Q: What does r²SCAN give for ScGaSn (Cmcm)?
A: The Sc 3d PDOS at E_F (states/eV/Sc atom) is 0.81, the Ga 4s PDOS at E_F (states/eV/Ga atom) is 0.053, the Ga 4p PDOS at E_F (states/eV/Ga atom) is 0.35, the Sn 5s PDOS at E_F (states/eV/Sn atom) is 0.027 and the Sn 5p PDOS at E_F (states/eV/Sn atom) is 0.20.

Q: What does r²SCAN give for CaMn2C2 (Fddd)?
A: The Ca 3d PDOS at E_F (states/eV/Ca atom) is 0.17, the Mn 3d PDOS at E_F (states/eV/Mn atom) is 0.89 and the C 2p PDOS at E_F (states/eV/C atom) is 0.15.

Task: estimate the r²SCAN result for Sr₂Pt₃InAl₄ (P-4m2).
Answer: Sr 4d PDOS at E_F (states/eV/Sr atom) 0.57, Pt 5d PDOS at E_F (states/eV/Pt atom) 0.28, In 5s PDOS at E_F (states/eV/In atom) 0.038, In 5p PDOS at E_F (states/eV/In atom) 0.27 and Al 3p PDOS at E_F (states/eV/Al atom) 0.57

Task: estimate the r²SCAN result for NiTi₆N₃ (P2₁/m).
Answer: Ni 3d PDOS at E_F (states/eV/Ni atom) 0.63, Ti 3d PDOS at E_F (states/eV/Ti atom) 0.66 and N 2p PDOS at E_F (states/eV/N atom) 0.043

Q: What does r2SCAN+rVV10 give for Ca₂BiAs (P4/mmm)?
A: The Ca 3d PDOS at E_F (states/eV/Ca atom) is 0.17, the Bi 6s PDOS at E_F (states/eV/Bi atom) is 0.023, the Bi 6p PDOS at E_F (states/eV/Bi atom) is 0.39, the As 4s PDOS at E_F (states/eV/As atom) is 0.012 and the As 4p PDOS at E_F (states/eV/As atom) is 0.78.

Task: estimate the r²SCAN result for Mg₃Rh₂Cd₃ (P-62m).
Answer: Rh 4d PDOS at E_F (states/eV/Rh atom) 0.47 and Cd 4d PDOS at E_F (states/eV/Cd atom) 0.006

Q: What does r²SCAN give for La₂Fe₂P₂N (C2/m)?
A: The La 5d PDOS at E_F (states/eV/La atom) is 0.48, the La 4f PDOS at E_F (states/eV/La atom) is 0.093, the Fe 3d PDOS at E_F (states/eV/Fe atom) is 0.77, the P 3p PDOS at E_F (states/eV/P atom) is 0.12 and the N 2p PDOS at E_F (states/eV/N atom) is 0.084.

Q: What does r2SCAN+U give for Cs3Cd2PuBr9 (P-3m1)?
A: The Cd 4d PDOS at E_F (states/eV/Cd atom) is 0.001, the Pu 6d PDOS at E_F (states/eV/Pu atom) is 0.021, the Pu 5f PDOS at E_F (states/eV/Pu atom) is 2.72 and the Br 4p PDOS at E_F (states/eV/Br atom) is 0.029.

Task: estimate the r²SCAN result for Mn6Ni16As7 (Fm-3m).
Answer: Mn 3d PDOS at E_F (states/eV/Mn atom) 0.29, Ni 3d PDOS at E_F (states/eV/Ni atom) 0.45, As 4s PDOS at E_F (states/eV/As atom) 0.030 and As 4p PDOS at E_F (states/eV/As atom) 0.22

Task: estimate the r²SCAN result for La2Pd4AuZn3 (P-4m2).
Answer: La 5d PDOS at E_F (states/eV/La atom) 0.92, La 4f PDOS at E_F (states/eV/La atom) 0.090, Pd 4d PDOS at E_F (states/eV/Pd atom) 0.15, Au 5d PDOS at E_F (states/eV/Au atom) 0.077 and Zn 3d PDOS at E_F (states/eV/Zn atom) 0.009

Q: What does r²SCAN give for BaPt₂Sn₂ (P2₁/m)?
A: The Ba 5d PDOS at E_F (states/eV/Ba atom) is 0.42, the Pt 5d PDOS at E_F (states/eV/Pt atom) is 0.24, the Sn 5s PDOS at E_F (states/eV/Sn atom) is 0.048 and the Sn 5p PDOS at E_F (states/eV/Sn atom) is 0.47.

Task: estimate the r²SCAN result for Np2TcIr3P4 (P-4m2).
Answer: Np 6d PDOS at E_F (states/eV/Np atom) 0.36, Np 5f PDOS at E_F (states/eV/Np atom) 0.43, Tc 4d PDOS at E_F (states/eV/Tc atom) 0.58, Ir 5d PDOS at E_F (states/eV/Ir atom) 0.19 and P 3p PDOS at E_F (states/eV/P atom) 0.13

Q: What does r²SCAN give for Y₂HfAs₃ (I4/mmm)?
A: The Y 4d PDOS at E_F (states/eV/Y atom) is 0.29, the Hf 5d PDOS at E_F (states/eV/Hf atom) is 0.61, the As 4s PDOS at E_F (states/eV/As atom) is 0.004 and the As 4p PDOS at E_F (states/eV/As atom) is 0.086.

Task: estimate the r²SCAN result for Ni₂Rh₉Pt (P4/mmm).
Answer: Ni 3d PDOS at E_F (states/eV/Ni atom) 0.66, Rh 4d PDOS at E_F (states/eV/Rh atom) 1.13 and Pt 5d PDOS at E_F (states/eV/Pt atom) 0.95

Q: What does r²SCAN give for Mn (R3c)?
A: The Mn 3d PDOS at E_F (states/eV/Mn atom) is 0.45.

Q: What does r²SCAN give for NiTe (R3m)?
A: The Ni 3d PDOS at E_F (states/eV/Ni atom) is 0.55, the Te 5s PDOS at E_F (states/eV/Te atom) is 0.037 and the Te 5p PDOS at E_F (states/eV/Te atom) is 0.41.